Simulation summary

Y8SbAs3Te4 [R-3m] / r2SCAN+rVV10 / CIELAB lightness 58 / colour parameter a* 0.00 / CIELAB b* (+ yellow, − blue) -7 / chroma C* 7
NiRh3As2 [Ibam] / r²SCAN / CIELAB lightness 76 / colour parameter a* 2 / CIELAB b* (+ yellow, − blue) 0.00 / chroma C* 2
K2IrBr6 [Fm-3m] / r2SCAN+rVV10 / CIELAB lightness 44 / colour parameter a* 0.00 / CIELAB b* (+ yellow, − blue) -8 / chroma C* 8
Mg-Ti-Pt compound Mg$_3$TiPt$_4$ [Pmma] / r²SCAN / CIELAB lightness 82 / colour parameter a* -2 / CIELAB b* (+ yellow, − blue) 0.00 / chroma C* 2